ZrPtS4 in P2/m, -3% biaxial strain in the (100) plane | PBE+D3(BJ) | average volume per atom: 18.9 Å3/atom
ordered LiIn$_{0.75}$Ga$_{0.25}$Se$_2$ in R3m, (0001)-plane biaxial strain: +0.5% | PBE | E$_{strain}$: 0.236 meV/atom | avg. in-plane stress (+ = tension): 0.372 GPa
ordered Hf$_{0.5}$Ti$_{0.5}$Ge in Pmma | PET-MAD-S 1.6 (machine-learned potential) | bulk modulus B: 114 GPa
cubic calcium hafnate, external pressure of 1.5 GPa | PBEsol | electron effective mass m*: 0.49 m0
Co$_5$CuSn$_2$ in Pmm2 | PBE (remark: doubtful: it includes the strain energy of another functional's geometry) | ΔH$_f$: 0.12 eV per atom
GaY$_2$N$_3$ in P3m1 | PBE | electron effective mass m*: 0.20 m0
magnesium oxide in F$\bar{4}$3m | rSCAN | ΔH$_f$: -2.91 eV per atom [experiment: MgO (periclase): formation enthalpy = -143.81 kcal/mol (single crystal, 298.15 K, macrocrystal)]
δ-MoN in P63mc | LDA | near-Fermi-level density of states (DOS, window half-width ≈ 0.4 eV): 0.401 states/eV per atom
ordered PbZr$_{0.5}$Ti$_{0.5}$O$_3$ in Pmm2, (001)-plane biaxial strain: +0.5% | r2SCAN | calculated bandgap: 2.70 eV
InAuS3 in Cc, +1.5% biaxial strain in the (001) plane | PBEsol | maximum first-shell bond length around sulfur: 2.646 Å | ε$_⊥$ (normal to the (001) plane): -0.455 %
ordered MoS$_{1.5}$Se$_{0.5}$, ultrathin sheet, uniaxial Δa/a$_0$ = +1.5% at fixed transverse dimensions, with a the shortest lattice vector | PBE (remark: doubtful) | VBM depth below vacuum: 5.51 eV
ordered Ga$_{0.75}$Al$_{0.25}$As$_{0.25}$P$_{0.5}$Sb$_{0.25}$ in Pmm2 | PET-OMat-S (machine-learned potential) | average volume per atom: 23.6 Å3/atom
Ca$_2$BiNbO$_6$ in Pmm2 | HSE06@PBE | calculated minimum direct band gap: 3.138 eV
CuNi$_3$In$_2$ in P$\bar{6}$m2, (0001)-plane biaxial strain: +0.5% | PBEsol | near-Fermi-level density of states (DOS, window half-width ≈ 0.2 eV): 0.488 states/eV per atom | E$_{strain}$: 0.334 meV/atom
ZrMoN$_2$ in P$\bar{3}$m1 | PET-OMat-S (machine-learned potential) | polycrystalline shear modulus in the Voigt-Reuss-Hill approximation: 147.7 GPa | isotropic Young's modulus in the Voigt–Reuss–Hill (VRH) scheme: 372.2 GPa | elastic stiffness constant C$_{11}$: 392.2 GPa | elastic stiffness constant C$_{12}$: 117.8 GPa | elastic stiffness constant C$_{13}$: 214.2 GPa | elastic stiffness constant C$_{33}$: 514.9 GPa
InNbO$_2$Te$_2$ in P2$_1$, uniaxial strain ε = +2% along [001] | PBEsol | maximum first-shell bond length around oxygen: 1.966 Å | average lateral strain: -0.316 %